Calculated properties

Mg4La2IrRh in Amm2, Li substituting for Mg (next to 2 Ir, 5 La, 4 Mg and 1 Rh), 1 in 12 by vdW-DF-C09 (remark: doubtful: it includes the strain energy of another functional's geometry) => substitution energy E_sub 0.46 eV
tetragonal NiPdLa4 in P4/mcc, (101) face, film 7.1 angstroms in thickness by HSE03 => work function 2.86 eV
triclinic GeCr2VSe4S2 in P1 by MACE-MPA-0 (machine-learned potential) => B0 62 GPa
orthorhombic SnGe11 in C222, neutral Ge-site vacancy (site 5 of 5), supercell size: 24 atoms by HSE06 hybrid DFT => density of states within about 0.4 eV of the Fermi energy 0.159 states/eV per atom
rhombohedral IrSc3O6 in R-3, neutral Ir-site vacancy (site 1 of 2), supercell size: 40 atoms by r2SCAN meta-GGA (remark: doubtful: two programs disagree under PBEsol) => total magnetic moment per cell 3 μ_B
orthorhombic BiAgSr in Pnma, (001) face, film 12.7 angstroms in thickness by HSE06 hybrid DFT (remark: doubtful: it includes the strain energy of another functional's geometry) => surface energy γ 0.69 J/m²
NaZnAsO4 in I-4, (100) surface, 5.1 Å film by r2SCAN meta-GGA => electron affinity χ 2.54 eV
tetragonal Au2RhSc in I4/mmm by r2SCAN meta-GGA => heat of formation -0.69 eV/atom
Mg8La in I4/mmm, (110) surface, 20.3 Å film by HSEsol => density of states within about 0.2 eV of the Fermi energy 0.444 states/eV per atom
hexagonal Sn2Pd6Te in P-62m, Pb dopant on a Pd site (13-fold site), 1 out of 18 by r2SCAN+rVV10 (remark: doubtful: it includes the strain energy of another functional's geometry) => substitution energy E_sub 1.81 eV
rhombohedral Al2Ga2BAs5 in R3m, (11-20) face, film 7.8 angstroms in thickness by r2SCAN meta-GGA => surface energy γ 0.65 J/m²
GaAlAsSb in Pmm2, (100) surface, 10.5 Å film by HSE06 hybrid DFT => electron affinity χ 4.07 eV
tetragonal Co3Si in I4/mmm by PBEsol+DMFT => long-time d-shell moment in the paramagnet (maximum over sites) 1.531 μ_B, max. instantaneous d moment 1.813 μ_B
tetragonal AgAuMg2 in P4/mmm by DFT (PBEsol) => density of states within about 0.4 eV of the Fermi energy 0.283 states/eV per atom
tetragonal Ga4V2Zr in I4/mmm, Ta dopant on a Zr site, 1 out of 4 by r2SCAN meta-GGA => substitution energy E_sub 1.59 eV
monoclinic InSc2Cu3O6 in C2/m by DFT (PBEsol) => Voigt–Reuss–Hill shear modulus 40.76 GPa, Young's modulus (Voigt–Reuss–Hill average) 111.6 GPa, Γ-point frequency of the computational cell's topmost phonon branch 679.0 cm⁻¹, E_mix (ref. CuInO2 and CuScO2, both R-3m) 22.90 meV/atom, Voigt-Reuss-Hill Poisson ratio ν_VRH 0.369, polycrystalline longitudinal elastic wave velocity vl 6.114 km s⁻¹
trigonal Cu9NiPt2 in P-3m1, Fe dopant on a Pt site, 1 out of 6 by r2SCAN meta-GGA => substitution energy E_sub 1.23 eV
tetragonal Cs2GeCl5Br in I4mm, (100) face, film 14.7 angstroms in thickness by DFT-LDA => electron affinity χ 4.99 eV
rhombohedral Ni2TiHfSi2 in R3m, neutral Ni-site vacancy (next to 3 Hf, 4 Si and 1 Ti), vs. pure elements, 24 atoms/cell by DFT (PBEsol) => formation energy 1.66 eV
trigonal Ni3Sr2 in P-3m1 by DFT (PBEsol) => C33 50.70 GPa, C44 5.15 GPa, Voigt-Reuss-Hill Poisson ratio ν_VRH 0.298
monoclinic ZnCu5Au4 in C2/m, (100) face, film 13.4 angstroms in thickness by DFT (PBEsol) => work function 4.79 eV
tetragonal InY4Se3 in I4/mmm, S dopant on a Se site (site 2 of 2), 1 out of 15 by HSE06 hybrid DFT => density of states within about 0.4 eV of the Fermi energy 0.258 states/eV per atom
tetragonal Al3Co4Fe in P4/mmm, neutral Fe-site vacancy, supercell size: 32 atoms by PBEsol+DMFT => long-time d-shell moment in the paramagnet (maximum over sites) 2.497 μ_B, max. instantaneous d moment 2.732 μ_B
tetragonal AlPd9Zr2 in P4/mmm, Sc dopant on a Zr site, 1 out of 4 by HSE06 hybrid DFT => substitution energy E_sub -0.05 eV
Pt5Ni in P-62m, (10-10) surface, 16.3 Å film by HSE06 hybrid DFT (remark: doubtful: the cells may be in different spin or electronic states, so their differences needn't come from the stated change) => work function 5.08 eV
cubic niobium nitride in Pm-3m by PBEsol+DMFT => long-time d-shell moment in the paramagnet (maximum over sites) 0.119 μ_B, max. instantaneous d moment 1.618 μ_B, quasiparticle mass renormalisation 1.109
monoclinic RuMnP4 in P2/m by r2SCAN meta-GGA => density of states within about 0.4 eV of the Fermi energy 0.266 states/eV per atom, spin polarization near the Fermi level -81.57 %, highest spin magnetic moment among all atomic sites 1.244 μ_B
hexagonal Fe6SiGe2 in P-62m, (10-10) face, film 16.7 angstroms in thickness by DFT (PBEsol) => work function 4.75 eV
cubic AlAg in Fd-3m, Zn dopant on an Al site, 1 out of 16 by AM05 => density of states within about 0.4 eV of the Fermi energy 0.357 states/eV per atom
rhombohedral La4SrBa2O9 in R3 by r2SCAN meta-GGA => me* 0.62 m₀
Mg4Cu5Zn in P4/mmm, (110) surface, 4.4 Å film by HSE06 hybrid DFT => calculated energy band gap 0.00 eV
Nb4AlGeC2 in P-6m2 by HSE06 hybrid DFT => B0 201 GPa